DFT results

1. orthorhombic Ti4Ta5O in Immm, no. 71: r2SCAN meta-GGA modulus of rigidity (G) 50 GPa, elastic modulus (E) 135 GPa
2. Bi3Rh3O11 in Pn-3: GGA-PBEsol average volume per atom 12 Å³ per atom
3. orthorhombic MgSc2S3 in Immm, no. 71: r2SCAN+rVV10 difference in %R between polarizations (λ = 633 nm) 4 points
4. orthorhombic BeTa4Te4 in Pbam, no. 55: r2SCAN, from the Fermi surface ⟨ωp⟩ 2.11 eV
5. tetragonal LiMgGa2 in P42/mnm, no. 136: r2SCAN meta-GGA intermediate principal plasma energy normalized to the largest 0.95, solar absorptivity of a planar surface 24 %, visible light transmittance of a film 10 nm thick 20 %, negative of the ratio of the real to the imaginary part of the permittivity at 532 nm 1.00, reflectance (532 nm) 73 %, difference in %R between polarizations (λ = 532 nm) 0 points
6. Hg2TaNbO6 in Ima2: r2SCAN meta-GGA volumetric mass density 8.42 g cm⁻³, E_compound − E_competing phases 1 meV atom⁻¹, E_coh per atom 5.45 eV atom⁻¹
7. tetragonal AgCd3 in I4/mmm, no. 139: r2SCAN, from the Fermi surface ⟨ωp⟩ 8.55 eV
8. trigonal Co3GeSi5 in P3m1, no. 156: GGA-PBEsol modulus of rigidity (G) 67 GPa, elastic modulus (E) 179 GPa
9. cubic Lu4Bi3Te in Pm-3m, no. 221: r2SCAN+rVV10 ΔHf -1.0 eV atom⁻¹
10. V2B2C in R-3m: r2SCAN meta-GGA average volume per atom 8 Å³ per atom
11. rhombohedral Co4Ge3Sb6Te3 in R-3, no. 148, temperature: 300, bands: hse06, carriers: electrons, doping: 19: strained cells' levels (r2SCAN, without spin-orbit coupling) electron deformation potential 2.1 eV
12. monoclinic Ge3P5 in C2/m, no. 12, temperature: 300: r2SCAN meta-GGA c-axis phonon thermal conductivity κph at T = 300 K (Boltzmann transport equation, r²SCAN meta-GGA) 3.33 W/(m K)
13. tetragonal ReRuAl in P4mm, no. 99: GGA-PBEsol ΔHf -0.3 eV atom⁻¹
14. tetragonal ZnBeSi2N4 in I-4, no. 82, temperature: 300, grain: 20: r2SCAN meta-GGA κL along the highest-κ direction at 300 K (r2SCAN, BTE) 61.55 W/(m K), average lattice thermal conductivity κL at 300 K without isotope scattering (Boltzmann transport equation, r2SCAN) 58.10 W/(m K), τ_4ph⁻¹/τ_tot⁻¹ for heat-carrying modes (r2SCAN-BTE, T = 300 K) 2.1 %, thermal-conductivity-weighted median phonon mean free path at 300 K from r2SCAN BTE calculations 220.4 nm, κL along a at 300 K (BTE, r2SCAN) 48.41 W/(m K), r2SCAN lattice thermal conductivity κL in the b direction at 300 K from the phonon Boltzmann equation 48.41 W/(m K)
15. cubic CsCu3Se3 in Pm-3n, no. 223: r2SCAN meta-GGA difference in %R between polarizations (λ = 555 nm) 0 points
16. ZnCN2 in R-3m: r2SCAN+D4 magnetic moment per atom 0.0 μB/atom
17. trigonal MgPdO3 in P-31c, no. 163: r2SCAN+rVV10 volumetric mass density 5.65 g cm⁻³, E_compound − E_competing phases 58 meV atom⁻¹, E_coh per atom 4.46 eV atom⁻¹
18. orthorhombic LaPrFeN2 in Pnma, no. 62: r2SCAN meta-GGA average volume per atom 17 Å³ per atom
19. InGaMoO6 in P321: Meep, on r2SCAN with the gap of HSE06 WGP ER (λ = 248 nm) 28.9 dB, WGP transmission T (λ = 248 nm) 44 %
20. Ba3LaAgMn2O9 in P321: r2SCAN meta-GGA volumetric mass density 6.53 g cm⁻³, E_compound − E_competing phases 66 meV atom⁻¹, E_coh per atom 5.36 eV atom⁻¹
21. (10-11) hexagonal Hf2ZnN surface in P63/mmc, no. 194: r2SCAN meta-GGA surface energy 1.8 J/m^2
22. cubic Ba4Zn4Sn19 in I-43m, no. 217: r2SCAN meta-GGA theoretical bandgap 0.3 eV
23. trigonal CsLu4Ga3Sn2O15 in P3, no. 143: r2SCANh theoretical bandgap 4.2 eV
24. NaAl2GeAs in P3m1, (01-11) surface: r2SCAN+rVV10 surface energy 0.6 J/m^2